r2SCAN on HSE06 geometries gives the (O$_{\mathrm{i}}$–O$_{\mathrm{i}}$) defect complex in HfO$_2$ in Pca2$_1$, No. 29 (charge +1, spin 1/2, about C1 symmetry, nucleus: O with 1 O at 1.43 Å and 2 Hf at 2.07 to 2.11 Å, part of the defect, 2.54 Å from the atom with the most spin) (remark: this charge is never the stable one; the electron may be partly the host's own; in a test radical the isotropic part was over 25% off the all-electron value) a ¹⁷O isotropic hyperfine coupling constant of -4.09 MHz and an anisotropic ¹⁷O hyperfine coupling constant b (A∥ = a + 2b) of -8.86 MHz.